Simulation summary

a free-standing (001) film of 6 cation layers cut from antipolar orthorhombic (Pbca) Hf0.5Zr0.5O2, indexed on a 10.0 × 5.2 × 5.1 Å cell, Hf and Zr in alternate planes, with 2 × (O replaced by 2 F) on each face per 53 Å² cell by r2SCAN+rVV10 (remark: not checked against measurements) => average bond length in cation layer 1 from the surface (averaged over both surfaces) 2.063 Å, average bond length in cation layer 2 from the surface (averaged over both surfaces) 2.142 Å, average bond length in cation layer 3 from the surface (averaged over both surfaces) 2.141 Å